DFT results

| Formula | Space group | Theory | Result |
|---|---|---|---|
| Al₂HgS₆Sn | P4̄ | r2SCAN+rVV10 | atomic volume 23 Å³ per atom |
| O₄Tl₃V | I4̄3m | LDA | ρ 8.60 g cm⁻³; energy above the lowest-energy combination of other phases 64 meV per atom |